DFT results

[CCSD(T)//ωB97X-D3(BJ)] gas-phase dissociative ionization e⁻ + SiMe(NC4H8) → SiMe⁺ + NC4H8 + 2 e⁻, ligand: pyrrolidino (remark: not checked against measurements): 0 K thermochemical threshold energy = 11.06 eV
[r²SCAN] monoclinic HfO2(001) between Ti3AlC(001) electrodes, O atom (bonded to 3 Hf at 2.04 to 2.21 Å; 3.1 Å from the defect's centre; 4.3 Å into the monoclinic HfO2(001) from the electrode's outer plane) at Al on Hf's site (2.8 Å into the monoclinic HfO2(001) from the electrode's outer plane) in a stack (remark: one small model of the interface; the stack's own moments are left out): net atomic charge of O from Bader analysis of the ground state = -1.34 e, core-hole-induced increase in on-site electron occupation for bands within about 1 eV of EF = 0.00